Computed values

Calculations on SiF on Rh(111) with rev-vdW-DF2 yield a minimum bond length from adsorbed-species silicon to surface rhodium of 2.29 angstrom and a d(F–Si) in the adsorbate of 1.60 angstrom. Calculations on SiCl2 on Si-terminated MnP-type RhSi(011), axes b < a < c with rev-vdW-DF2 yield a minimum bond length from adsorbed-species silicon to surface rhodium of 2.33 angstrom and a longest Cl-Si bond length in the adsorbate of 2.10 angstrom.